{"formula": "intralayer Li interstitial in free-standing monolayer 2H-MoSe2", "xc": "rev-vdW-DF2", "favoured charge state q for E_F in the middle of the gap [e]": 0.00}
{"formula": "S vacancy in free-standing monolayer 2H-MoS2 under 2% biaxial tensile strain", "xc": "r²SCAN+rVV10", "favoured charge state q for E_F in the middle of the gap [e]": 0.00}
{"formula": "O on an outer site of N in free-standing monolayer WSi2N4", "xc": "r²SCAN+rVV10", "favoured charge state q for E_F in the middle of the gap [e]": 1}
{"formula": "vanadium on W's site in free-standing monolayer WSe2 (2H) under 2% biaxial compression", "xc": "rev-vdW-DF2", "favoured charge state q for E_F in the middle of the gap [e]": -1}